Computed values

| Formula | Space group | Method | Remark | Bulk modulus [GPa] |
|---|---|---|---|---|
| V4Al5 | I4/mmm | PBEsol | - | 142 |
| BaCu2Mg | R-3m, #166 | SevenNet-l3i5 (machine-learned potential) | - | 42 |
| GePbSi5Sn | Cm, #8 | PET-OMAD-S (machine-learned potential) | - | 65 |
| FePdPt3 | Cm | PBEsol | - | 243 |
| HfN2Nb | Pbcm, #57 | PBEsol | - | 305 |
| NbNi6V | P-6m2, #187 | r2SCAN | - | 233 |
| AgAu3Ta6 | Amm2, #38 | PBEsol | doubtful: it relaxed to a cell whose proportions differ from the given one's by over 8% | 209 |
| Lu4O14TiZr3 | R-3m, #166 | MACE-MPA-0 (machine-learned potential) | - | 174 |
| Co3Mn2Ni2Pt | Cmmm, #65 | r2SCAN | - | 167 |
| Au12Ge | Im-3, #204 | PBEsol | - | 155 |
| ordered Ta0.2Nb0.8Mo | P4/mmm, #123 | PBEsol | - | 237 |
| N3Sc2Zr | P-3m1, #164 | PBEsol | - | 231 |